DFT results

Compound  Case  Theory  Remark  Result
non-crystalline In–Ga–Zn oxide with [In]:[Ga]:[Zn] = 1:1:4  Zn atom (neighbours O at 2.02, 2.03, 2.03 and 2.07 Å; nearest metal Zn at 2.88 Å; 1.96 Å from the defect) at an O vacancy (charge +1; the missing O was bonded to 1 Ga and 2 Zn; nearest metals Ga at 1.8 Å, Zn at 2.0 Å, Zn at 2.3 Å, Zn at 3.1 Å and Zn at 3.1 Å)  HSE06 on r²SCAN geometries  not checked against measurements; a learned potential made the glass; the isotropic part lacks core polarization; this form is never the stable one in HSE06  ⁶⁷Zn isotropic hf coupling 25.4 MHz; smallest-magnitude principal value of the ⁶⁷Zn hyperfine tensor 20.8 MHz; ⁶⁷Zn hyperfine coupling Ayy (intermediate-magnitude principal value) 24.0 MHz; largest-magnitude principal value of the ⁶⁷Zn hyperfine tensor 31.4 MHz
amorphous oxide of In and Zn in the atomic ratio 1:3  metal with the most spin at an O vacancy holding two H (charge +1; with a neutral H atom or a hole on O)  LAK on r²SCAN geometries  a learned potential made the glass; the isotropic part lacks core polarization; such forms are almost never the stable ones; some sites aren't minima in HSE06; some sites ionize in HSE06  isotropic ⁶⁷Zn hyperfine coupling (mean over 4 sites where that is Zn) -30.0 MHz; isotropic ⁶⁷Zn hyperfine coupling (lowest of 4 sites where that is Zn) -58.0 MHz; isotropic ⁶⁷Zn hyperfine coupling (highest of 4 sites where that is Zn) -5.0 MHz; scatter (1σ) of the isotropic ⁶⁷Zn hyperfine coupling (over 4 sites where that is Zn) 29 MHz
amorphous oxide of Ga and Zn in the atomic ratio 1:1  Zn atom (neighbours O at 1.95, 2.00, 2.06 and 2.23 Å; nearest metal Zn at 2.73 Å; 1.96 Å from the defect) at an O vacancy (charge +1; the missing O was bonded to 1 Ga and 2 Zn; nearest metals Zn at 1.6 Å, Zn at 2.0 Å, Ga at 2.8 Å, Ga at 3.2 Å and Ga at 3.4 Å)  HSE06 on r²SCAN geometries  not checked against measurements; a learned potential made the glass; the isotropic part lacks core polarization; this form is never the stable one in HSE06  ⁶⁷Zn isotropic hf coupling 126 MHz; smallest-magnitude principal value of the ⁶⁷Zn hyperfine tensor 118 MHz; ⁶⁷Zn hyperfine coupling Ayy (intermediate-magnitude principal value) 120 MHz; largest-magnitude principal value of the ⁶⁷Zn hyperfine tensor 141 MHz
amorphous InGaZnO4  Zn atom (neighbours O at 1.92, 1.92, 2.09 and 2.32 Å; nearest metal Zn at 2.83 Å; 2.21 Å from the defect) at an O vacancy (charge +1; the missing O was bonded to 1 In, 1 Ga and 2 Zn; nearest metals Ga at 1.9 Å, Zn at 2.2 Å, Zn at 2.3 Å, In at 2.4 Å and Zn at 3.3 Å)  HSE06 on r²SCAN geometries  not checked against measurements; a learned potential made the glass; it may ionize in a larger cell; the isotropic part lacks core polarization; this form is never the stable one in HSE06  ⁶⁷Zn isotropic hf coupling 34.1 MHz; smallest-magnitude principal value of the ⁶⁷Zn hyperfine tensor 28.7 MHz; ⁶⁷Zn hyperfine coupling Ayy (intermediate-magnitude principal value) 32.2 MHz; largest-magnitude principal value of the ⁶⁷Zn hyperfine tensor 41.2 MHz
non-crystalline In–Ga–Zn oxide with [In]:[Ga]:[Zn] = 1:3:6  Zn atom (neighbours O at 1.85, 1.90 and 2.00 Å; H at 1.81 Å; nearest metal Zn at 2.83 Å; 1.81 Å from the defect) at interstitial H (charge 0; as H on metal; nearest metals Zn at 1.8 Å, Zn at 1.8 Å, Zn at 2.1 Å, Zn at 2.4 Å and Ga at 3.0 Å)  DFT (r2SCAN)  a learned potential made the glass; the structure isn't a minimum in HSE06; the isotropic part lacks core polarization; this form is never the stable one in HSE06  ⁶⁷Zn isotropic hf coupling -26.3 MHz; smallest-magnitude principal value of the ⁶⁷Zn hyperfine tensor -15.2 MHz; ⁶⁷Zn hyperfine coupling Ayy (intermediate-magnitude principal value) -25.9 MHz; largest-magnitude principal value of the ⁶⁷Zn hyperfine tensor -37.9 MHz
non-crystalline In–Ga–Zn oxide with [In]:[Ga]:[Zn] = 1:2:1  Zn atom (neighbours O at 1.93, 1.98, 2.02 and 2.04 Å; nearest metal Ga at 2.82 Å; 3.84 Å from the defect) at an O vacancy (charge +1; the missing O was bonded to 1 In and 2 Ga; nearest metals Ga at 1.6 Å, Ga at 2.8 Å, In at 2.8 Å, In at 2.9 Å and Zn at 3.2 Å)  LAK on r²SCAN geometries  not checked against measurements; a learned potential made the glass; the isotropic part lacks core polarization; this form is never the stable one in HSE06  ⁶⁷Zn isotropic hf coupling 11.4 MHz; smallest-magnitude principal value of the ⁶⁷Zn hyperfine tensor 10.8 MHz; ⁶⁷Zn hyperfine coupling Ayy (intermediate-magnitude principal value) 11.6 MHz; largest-magnitude principal value of the ⁶⁷Zn hyperfine tensor 11.8 MHz
amorphous oxide of Ga and Zn in the atomic ratio 1:2  Zn atom (neighbours O at 1.93, 1.97 and 2.03 Å; nearest metal Zn at 2.78 Å; 1.8 Å from the defect) at an O vacancy (charge +1; the missing O was bonded to 4 Zn; nearest metals Zn at 1.8 Å, Zn at 2.2 Å, Zn at 2.2 Å, Zn at 2.5 Å and Zn at 3.3 Å)  DFT (r2SCAN)  not checked against measurements; a learned potential made the glass; it may ionize in a larger cell; the isotropic part lacks core polarization; this form is never the stable one in HSE06  ⁶⁷Zn isotropic hf coupling 197 MHz; smallest-magnitude principal value of the ⁶⁷Zn hyperfine tensor 190 MHz; ⁶⁷Zn hyperfine coupling Ayy (intermediate-magnitude principal value) 194 MHz; largest-magnitude principal value of the ⁶⁷Zn hyperfine tensor 206 MHz
amorphous oxide of In and Zn in the atomic ratio 1:2  Zn atom (neighbours O at 1.96, 2.01 and 2.06 Å; nearest metal Zn at 2.63 Å; 1.77 Å from the defect) with the most spin in its sphere at an O vacancy (charge +1; the missing O was bonded to 3 Zn; nearest metals Zn at 1.7 Å, Zn at 1.8 Å, Zn at 2.1 Å, Zn at 2.9 Å and Zn at 3.2 Å)  DFT (r2SCAN)  not checked against measurements; a learned potential made the glass; it may ionize in a larger cell; the isotropic part lacks core polarization; this form is never the stable one in HSE06  ⁶⁷Zn isotropic hf coupling 285 MHz; smallest-magnitude principal value of the ⁶⁷Zn hyperfine tensor 274 MHz; ⁶⁷Zn hyperfine coupling Ayy (intermediate-magnitude principal value) 278 MHz; largest-magnitude principal value of the ⁶⁷Zn hyperfine tensor 304 MHz
amorphous oxide of Ga and Zn in the atomic ratio 1:5  Zn atom (neighbours O at 1.88, 1.98 and 2.04 Å; H at 1.60 Å; nearest metal Zn at 2.79 Å; 1.6 Å from the defect) at an O vacancy holding one H (charge 0; as H on metal; the missing O was bonded to 4 Zn; nearest metals Zn at 1.7 Å, Zn at 2.1 Å, Zn at 2.2 Å, Zn at 2.7 Å and Ga at 3.2 Å)  HSE06 on r²SCAN geometries  not checked against measurements; a learned potential made the glass; it may ionize in a larger cell; the isotropic part lacks core polarization; this form is never the stable one in HSE06  ⁶⁷Zn isotropic hf coupling 73.5 MHz; smallest-magnitude principal value of the ⁶⁷Zn hyperfine tensor 70.4 MHz; ⁶⁷Zn hyperfine coupling Ayy (intermediate-magnitude principal value) 70.5 MHz; largest-magnitude principal value of the ⁶⁷Zn hyperfine tensor 79.5 MHz
amorphous In-Ga-Zn oxide (In:Ga:Zn = 2:1:3)  Zn atom (neighbours O at 1.85, 1.93 and 1.99 Å; nearest metal Zn at 2.96 Å; 1.96 Å from the defect) at an O vacancy (charge +1; the missing O was bonded to 1 Ga and 2 Zn; nearest metals Ga at 1.7 Å, Zn at 2.0 Å, Zn at 2.1 Å, Zn at 3.0 Å and Ga at 3.5 Å)  DFT (r2SCAN)  not checked against measurements; a learned potential made the glass; the isotropic part lacks core polarization; this form is never the stable one in HSE06  ⁶⁷Zn isotropic hf coupling 39.3 MHz; smallest-magnitude principal value of the ⁶⁷Zn hyperfine tensor 34.7 MHz; ⁶⁷Zn hyperfine coupling Ayy (intermediate-magnitude principal value) 36.8 MHz; largest-magnitude principal value of the ⁶⁷Zn hyperfine tensor 46.5 MHz
amorphous oxide of In and Zn in the atomic ratio 1:5  Zn atom (neighbours O at 1.89, 2.00, 2.01 and 2.02 Å; nearest metal Zn at 2.82 Å; 2.85 Å from the defect) at interstitial H (charge 0; as H on metal; nearest metals Zn at 1.7 Å, Zn at 1.7 Å, Zn at 2.5 Å, Zn at 2.9 Å and Zn at 3.0 Å)  LAK on r²SCAN geometries  a learned potential made the glass; the structure isn't a minimum in HSE06; the isotropic part lacks core polarization; this form is never the stable one in HSE06  ⁶⁷Zn isotropic hf coupling -9.0 MHz; smallest-magnitude principal value of the ⁶⁷Zn hyperfine tensor -8.4 MHz; ⁶⁷Zn hyperfine coupling Ayy (intermediate-magnitude principal value) -8.9 MHz; largest-magnitude principal value of the ⁶⁷Zn hyperfine tensor -9.7 MHz
non-crystalline In–Ga–Zn oxide with [In]:[Ga]:[Zn] = 1:1:2  Zn atom (neighbours O at 1.84, 1.91 and 2.01 Å; nearest metal Zn at 2.90 Å; 1.96 Å from the defect) at an O vacancy (charge +1; the missing O was bonded to 2 In and 2 Zn; nearest metals Zn at 2.0 Å, In at 2.1 Å, In at 2.3 Å, Zn at 2.4 Å and In at 3.2 Å)  HSE06 on r²SCAN geometries  not checked against measurements; a learned potential made the glass; the isotropic part lacks core polarization; this form is never the stable one in HSE06  ⁶⁷Zn isotropic hf coupling 27.3 MHz; smallest-magnitude principal value of the ⁶⁷Zn hyperfine tensor 20.3 MHz; ⁶⁷Zn hyperfine coupling Ayy (intermediate-magnitude principal value) 24.6 MHz; largest-magnitude principal value of the ⁶⁷Zn hyperfine tensor 37.1 MHz
non-crystalline In–Ga–Zn oxide with [In]:[Ga]:[Zn] = 5:1:6  Zn atom (neighbours O at 1.95, 1.97, 1.97 and 2.06 Å; H at 1.91 Å; nearest metal Zn at 2.89 Å; 1.91 Å from the defect) at interstitial H (charge 0; as H on metal; nearest metals Zn at 1.8 Å, Zn at 1.9 Å, In at 2.1 Å, Zn at 2.1 Å and In at 3.2 Å)  DFT (r2SCAN)  a learned potential made the glass; the structure isn't a minimum in HSE06; the isotropic part lacks core polarization; this form is never the stable one in HSE06  ⁶⁷Zn isotropic hf coupling -21.3 MHz; smallest-magnitude principal value of the ⁶⁷Zn hyperfine tensor -13.5 MHz; ⁶⁷Zn hyperfine coupling Ayy (intermediate-magnitude principal value) -24.5 MHz; largest-magnitude principal value of the ⁶⁷Zn hyperfine tensor -26.0 MHz
amorphous oxide of Ga and Zn in the atomic ratio 2:1  Zn atom (neighbours O at 1.93, 1.98, 2.04 and 2.09 Å; nearest metal Ga at 2.81 Å; 4.63 Å from the defect) at an O vacancy (charge +1; the missing O was bonded to 2 Ga and 1 Zn; nearest metals Ga at 1.9 Å, Zn at 2.3 Å, Ga at 2.4 Å, Ga at 2.9 Å and Ga at 3.3 Å)  HSE06 on r²SCAN geometries  not checked against measurements; a learned potential made the glass; the isotropic part lacks core polarization; this form is never the stable one in HSE06  ⁶⁷Zn isotropic hf coupling 9.7 MHz; smallest-magnitude principal value of the ⁶⁷Zn hyperfine tensor 9.4 MHz; ⁶⁷Zn hyperfine coupling Ayy (intermediate-magnitude principal value) 9.8 MHz; largest-magnitude principal value of the ⁶⁷Zn hyperfine tensor 10.0 MHz
amorphous oxide of In and Zn in the atomic ratio 1:1  metal with the most spin at interstitial H (charge 0; with a neutral H atom or a hole on O)  HSE06 on r²SCAN geometries  a learned potential made the glass; the isotropic part lacks core polarization; such forms are almost never the stable ones; most sites ionize in HSE06  isotropic ⁶⁷Zn hyperfine coupling (mean over 10 sites where that is Zn) -46.0 MHz; isotropic ⁶⁷Zn hyperfine coupling (lowest of 10 sites where that is Zn) -72.0 MHz; isotropic ⁶⁷Zn hyperfine coupling (highest of 10 sites where that is Zn) -28.0 MHz; scatter (1σ) of the isotropic ⁶⁷Zn hyperfine coupling (over 10 sites where that is Zn) 16 MHz
non-crystalline In–Ga–Zn oxide with [In]:[Ga]:[Zn] = 4:2:3  Zn atom (neighbours O at 1.89, 1.92, 2.03 and 2.13 Å; H at 1.80 Å; nearest metal Zn at 2.94 Å; 1.8 Å from the defect) at interstitial H (charge 0; as H on metal; nearest metals Zn at 1.8 Å, In at 2.0 Å, Zn at 3.1 Å, In at 3.1 Å and Zn at 3.1 Å)  HSE06 on r²SCAN geometries  a learned potential made the glass; the structure isn't a minimum in HSE06; the isotropic part lacks core polarization; this form is never the stable one in HSE06  ⁶⁷Zn isotropic hf coupling -64.8 MHz; smallest-magnitude principal value of the ⁶⁷Zn hyperfine tensor -54.3 MHz; ⁶⁷Zn hyperfine coupling Ayy (intermediate-magnitude principal value) -57.9 MHz; largest-magnitude principal value of the ⁶⁷Zn hyperfine tensor -82.1 MHz
non-crystalline In–Ga–Zn oxide with [In]:[Ga]:[Zn] = 3:1:2  Zn atom (neighbours O at 1.90, 1.97 and 1.99 Å; nearest metal Ga at 2.68 Å; 1.96 Å from the defect) at an O vacancy (charge +1; the missing O was bonded to 1 In, 1 Ga and 2 Zn; nearest metals Ga at 1.9 Å, Zn at 2.0 Å, Zn at 2.4 Å, In at 2.6 Å and In at 3.4 Å)  HSE06 on r²SCAN geometries  not checked against measurements; a learned potential made the glass; the isotropic part lacks core polarization; this form is never the stable one in HSE06  ⁶⁷Zn isotropic hf coupling 184 MHz; smallest-magnitude principal value of the ⁶⁷Zn hyperfine tensor 172 MHz; ⁶⁷Zn hyperfine coupling Ayy (intermediate-magnitude principal value) 174 MHz; largest-magnitude principal value of the ⁶⁷Zn hyperfine tensor 205 MHz